Calculated properties

wurtzite-type Al0.67Sc0.33N(0001) layer contacted on both sides by grounded TiN(001) electrodes, monodomain ordered-alloy ferroelectric (zigzag minority-cation chains) 8 cation layers thick, B1 TiN constrained to its in-plane lattice, abrupt interfaces by RPBE on r²SCAN+rVV10 geometries (remark: the same calculation in HSE06 missed its lab check; the electrode is strained by up to 5.6%; a band edge is near the Fermi level in r2SCAN+rVV10, so carriers may spill into the film) → Schottky barrier for electrons Φ_Bn (P away from the contact) 1.02 eV, n-type Schottky barrier with polarisation pointing towards the interface 0.05 eV, hole Schottky barrier height with polarization pointing away from the interface 1.64 eV, hole injection barrier at the electrode to which the polarization points 2.61 eV
ZnO, layered hexagonal, buckling suppressed by constraint, Ca dopant on 4.17% of cation sites, fully relaxed Zn46Ca2O48 supercell, one special quasi-random structure by HSE06 on r²SCAN+rVV10 geometries (remark: not checked against measurements) → highest occupied level relative to that of the wurtzite phase, aligned at the anions -0.06 eV, ΔE_c relative to wurtzite (anion-aligned) 0.04 eV
N dangling bond (backed by three Ga) with added H near the interface of SiO2 on GaN(1-100), GaN side of interface 1, d = 1.0 Å by HISS (remark: one site in one model; a lower structure may be missing; not checked against measurements) → passivation reaction energy relative to H2 molecules, with the Fermi level at GaN midgap (negative if exothermic) -2.59 eV
AlAs (F-43m, No. 216), perfect 0° (screw) dislocation, Burgers vector 1/2⟨110⟩, line along ⟨110⟩, core structure: shuffle set, in the middle of a six-membered ring, dipole array with cores 20 Å apart by r2SCAN meta-GGA (remark: not checked against measurements) → pre-logarithmic factor of the dislocation elastic energy 0.336 eV/Å, dislocation excess volume per unit length 0.5 Å³/Å
bare (110)-oriented molybdenum surface, S atom (bonded to H and C, and to 2 Mo of the surface) of intact adsorbed PhSH, 0.89 nm⁻² coverage by r²SCAN on r²SCAN+rVV10 geometries (remark: at best metastable, as a reacted form is lower) → Bader effective charge of sulfur in the ground state -0.20 e, final-state Bader charge of S, including the core-hole charge -0.36 e, increase in the adsorbate's Bader electron population with the core hole (an overestimate of the charge transfer) 0.85
the aqueous oxidation of the Si-Si bond of SiH(SiH3)2-SiH3 (a cluster model of silicon) by H2SO5, 3 further explicit waters, etchant at 1 mol/L, its parts already together, one-step oxidation by ωB97M-V/SMD//B3LYP-D4 (remark: this method missed its lab check; probably too high, as this functional overestimates saddles with a long O-O bond) → Gibbs energy of the transition state relative to the separated reactants (2 Si-O bonds form, Si-Si breaks, O-O breaks and 2 H transfers, 25 °C) 136.0 kJ/mol
W(110)-supported Nb5 cluster, lowest-energy flat-lying configuration by r²SCAN+rVV10 → d_min(Nb-Nb) in the cluster 2.72 angstrom, closest contact with a surface W atom 2.56 angstrom, total Bader charge of the cluster 1.25 e, net spin magnetization of the cluster by Hirshfeld partitioning 0.6 Bohr magnetons, cluster–substrate binding energy excluding the relaxation of the detached cluster (positive = bound) 22.35 eV
(110) generalized stacking fault at u = 0.5b (b = 1/2[1-11]) in a bcc W0.917Ru0.083 random solid solution, local composition same as the bulk alloy (unsegregated) by PBEsol on r²SCAN geometries (remark: not checked against measurements) → generalised stacking fault energy 1492 mJ/m²
p(2×2)-O/Ir(111) (0.25 ML, fcc hollow), surface O atom (bonded to H and 2 Ir; donating an H bond to I; 0.5 Å above the adsorbate-free surface's top heavy atom) beside reacted HI (split into I (on Ir) and H (on O)), 0.98 nm⁻² coverage by r²SCAN ΔSCF on r²SCAN+rVV10 geometries (remark: its lab check passed, but had no case like this; other products may be lower) → O 1s binding energy (referenced to the Fermi level, calibrated to one measured line) 530.62 eV
gas-phase dissociative ionization e⁻ + MoO2EtCl → Mo(O)EtCl⁺ + O + 2 e⁻ by r²SCAN-D4//ωB97X-D3(BJ) (remark: not checked against measurements) → thermochemical onset at 0 K 14.08 eV
MoP (P-6m2), slip by 1/3[2-1-10] on (01-11) by LDA on r²SCAN geometries (remark: not checked against measurements) → unstable stacking fault energy γ_usf with relaxation only normal to the slip plane 2189 mJ/m²
(0001) face of beta-Si3N4 bearing 6.0 NH2 and 6.0 NH species per square nanometre, C atom (in C6H19HfN4; bonded to 2 H, N and C; one of 2 alike) of the adsorbed product of the step N-Hf(NEtMe)3* + N2H4 → N-Hf(NEtMe)2(NHNH2)* + HNEtMe (earlier: Hf(NEtMe)4 binds at N-H and loses NEtMe as HNEtMe), 0.67 nm⁻² coverage by r²SCAN+rVV10 (remark: the product may have lower forms) → length of the C–H bond 1.10 angstrom, length of the C–N bond 1.45 angstrom, C–C bond length 1.53 angstrom, height above the topmost non-hydrogen atom of the adsorbate-free surface 2.8 angstrom
isolated neutral Mo–Ir atom pair, lowest-energy spin-unrestricted solution found by scalar-relativistic r²SCAN → net unpaired electron count at an internuclear distance of 1 Å 3, net unpaired electron count at an internuclear distance of 1.1 Å 3, net unpaired electron count at an internuclear distance of 1.2 Å 3, net unpaired electron count at an internuclear distance of 1.3 Å 3, net unpaired electron count at an internuclear distance of 1.4 Å 3, net unpaired electron count at an internuclear distance of 1.5 Å 3
MoO2Cl2 on fluorinated cubic bixbyite Y2O3(111) with F_br at 3.1 nm⁻², coverage 0.52 per nm², reacted: split into MoO2Cl (on O and Y) and Cl (on Y), 1 Mo-Cl bond opened by RPBE-D3//r²SCAN+rVV10 (remark: not checked against measurements; other products may be lower) → ΔE_ads, reactive, from the gas phase (exothermic < 0) -2.59 eV
amorphous SiO2 with a surface OH concentration of 4.1 per nm², reaction O-SiH(NMe2)2* → O-SiH2(NMe2)* + MeN=CH2 (β-hydride elimination; following O-H* + SiH(NMe2)3 → O-SiH(NMe2)2* + HNMe2; the grafted Si is bonded to one O of the surface), 1.45 nm² slab cell by r²SCAN+rVV10 (remark: one patch of a glass that a learned potential made) → d(Si–H) at the TS (bond formed) 1.78 angstrom, transition-state interatomic distance of the C–H bond broken in the reaction 1.24 angstrom, transition-state interatomic distance of the Si–N bond broken in the reaction 2.38 angstrom, lower bound on ν‡ (imaginary mode, absolute value) 318 1/cm
gas-phase ion-pair formation e⁻ + ZnMe(NMe2) → ZnMe⁺ + NMe2⁻ + e⁻ by r²SCAN-D4//ωB97X-D3(BJ) (remark: not checked against measurements) → thermochemical onset at 0 K 9.79 eV
Cl_O in amorphous In-Ga-Zn-O (In:Ga:Zn = 1:2:1), at an O site originally bonded to Ga at 1.84 Å, Zn at 1.88 Å, Ga at 1.88 Å, Fermi level at the conduction band minimum, against ½Cl2 and ½O2 by r2SCAN meta-GGA (remark: a learned potential made the glass; not checked against measurements; one site in one model; may include the glass's own relaxation) → E_f (q = +1) 1.95 eV
amorphous InGaZnO4, O atom (neighbours Zn at 1.88 Å (which has 3 O), Zn at 1.98 Å (4 O), Zn at 2.05 Å (4 O), Zn at 2.12 Å (4 O); 2.34 Å from the defect) at an O vacancy (charge +2; the missing O was bonded to 2 In and 2 Zn; nearest metals Zn at 2.2 Å, In at 2.3 Å, In at 2.4 Å, Zn at 2.5 Å and Zn at 3.4 Å) by r²SCAN with half a core hole (remark: such values missed their lab check; a learned potential made the glass) → defect-induced shift of the same atom's O K-edge onset -0.35 eV, shift in the center of gravity of the O K-edge absorption relative to the same atom without the defect -0.48 eV
one Sn atom on free-standing pristine monolayer h-BN by HSE06+rVV10 on r²SCAN+rVV10 geometries (remark: not checked against measurements; assumes that the spin changes freely) → through-sheet diffusion barrier from where the atom lands 9.06 eV
HfO2:(Gd,Nb) in the polar Pca2₁ phase, on 12.5% and 12.5% of cation sites respectively, σ = 0, Hf24Gd4Nb4O64 SQS (one configuration), monodomain, direction 1 = longest axis, direction 3 = +P defined from the fluorite structure by r2SCAN meta-GGA (remark: not checked against measurements) → piezoelectric strain coefficient d33 -2.6 pm/V, piezoelectric strain coefficient d31 -7.8 pm/V, piezoelectric strain coefficient d32 -2.0 pm/V, piezoelectric strain coefficient d15 -5.5 pm/V, piezoelectric strain coefficient d24 9.3 pm/V, d33,f (clamped film, along c) -4.98 pm/V
layered hexagonal (held flat) Ga0.75Sc0.25N with Y on 4.17% of the cation sites, stress-free, one quasi-random Ga34Sc12Y2N48 cell by DFT (PBEsol) (remark: not checked against measurements) → ΔE relative to wurtzite 221.6 meV per formula unit
reaction CuCl* → Cu* + Cl* on Al-terminated θ-CuAl2(001) precovered with 6.8 CH3 per nm², simulation cell of 1.46 nm² in the surface plane by rev-vdW-DF2 (remark: this method puts whole depositions too far uphill; the surface itself rearranges; the layer rearranges into a higher form than its reference, and a lower one may exist; an adsorbed state may be short-lived; an adsorbed atom has sunk below the surface) → ΔE of reaction with adsorbates at infinite separation -0.44 eV
cation–anion co-doped tetragonal Hf0.5Zr0.5O2 (P42/nmc) with V on 6.25% of cation sites and N on 3.12% of anion sites, fully relaxed Hf15Zr15V2O62N2 supercell, one special quasi-random structure by DFT-LDA (remark: not checked against measurements; the cell is held, and may deform if free) → mean electronic dielectric constant 5.63
gaseous RhHF2, name: difluorohydridorhodium by ωB97X-D3(BJ) → Hirshfeld charge q(Rh) 0.60 e, Hirshfeld charge q(H) 0.00 e, Hirshfeld charge on each F atom -0.30 e, Hirshfeld spin density on Rh 1.65, Hirshfeld spin density on H -0.01, minimum Hirshfeld atomic spin population ρ_s(F) 0.17
wurtzite GaN (P6_3mc, No. 186), N(i) center, Cs-symmetric defect, net charge 0 by PBEsol at r²SCAN's lattice → N-N bond distance at the defect site 1.348 angstrom
Ge-doped InP (F-43m, 3.1×10²⁰ cm⁻³, 1.56% of In sites substituted), neutral dopants in a periodic supercell, undoped r2SCAN+rVV10 lattice parameters by r2SCAN meta-GGA (remark: not checked against measurements) → average linear lattice strain if the cell were allowed to relax -0.029 %, linear lattice strain per unit dopant concentration -0.96 Å^3, computed E_g(strained) − E_g(unstrained) for the dopant-induced lattice strain alone 0.005 eV
amorphous mixed oxide of indium, gallium and zinc in the atomic proportions 4:2:3, O atom (bonded to 2 In and 1 Ga at 1.84 to 2.13 Å), non-defective cell, melt-quench realization 2 by r²SCAN with semicore states (remark: such values missed their lab check; a learned potential made the glass) → ¹⁷O QCC (C_Q) 4.76 MHz
amorphous mixed oxide of indium, gallium and zinc in the atomic proportions 5:1:6, mean spectrum of 8 random O atoms, pristine, quenched model 2, 1 eV broadening, energies calibrated against the measured ZnO peak by LAK with a full core hole on r²SCAN geometries (remark: not checked against measurements; a learned potential made the glass) → O K-edge absorption cross section at the 1st of 2 peaks 0.92 Mb, O K-edge absorption cross section at the 2nd of 2 peaks 0.68 Mb
added chlorine atom in amorphous Ti35Si22N43, in one cell, at the most stable site, with nearby atoms Ti 2.47, Ti 2.51, N 2.54, Ti 2.57, Ti 2.65, N 2.78, Ti 3.04 Å away, without zero-point energy by r2SCAN meta-GGA (remark: not checked against measurements; the glass itself settled at a site, which makes this unsure; a most stable site has a host atom moved to another place, and a lower one may have been missed; a learned potential made the glass) → lowest site solution energy per atom referenced to gaseous Cl2 -1.13 eV
polar orthorhombic (Pca21) Hf0.5Zr0.5O2 with Al on 6.25% of the cation sites and compensating vacancies on 1.56% of the O sites, ε = +2% (biaxial), (111) film, Hf15Zr15Al2O63 SQS supercell, uniform P reversal, spacer and polar layers trading places by HSE06 on r²SCAN+rVV10 geometries (remark: the band's highest image may be no saddle; another path to the same state is lower) → computed VBM–CBM gap (at the transition state) 5.15 eV
H-covered Si(001)-2×1, reaction SnCl2(g) + H* → SnHCl2* (insertion in a surface bond) at a surface Ge atom next to Ge, 2.36 nm² cell by transition-state theory on HSE06-D3(BJ)//r²SCAN+rVV10 (remark: not checked against measurements) → log10 of the rate constant (s⁻¹) for reaction from the adsorbed state at 800 °C 6.4, log10 of the rate constant (s⁻¹) for reaction from the adsorbed state at 1000 °C 7.4
lone tungsten adatom on suspended monolayer 1H-MoS2 with one Mo vacancy and its entire first S coordination shell of six atoms also vacant, adsorbed state, 74-atom supercell of the sheet by HSE06+rVV10 on r²SCAN+rVV10 geometries → highest occupied molecular orbital (HOMO) energy with respect to the vacuum on the atom's side of the sheet -6.08 eV, lowest unoccupied molecular orbital (LUMO) energy with respect to the vacuum on the atom's side of the sheet -5.35 eV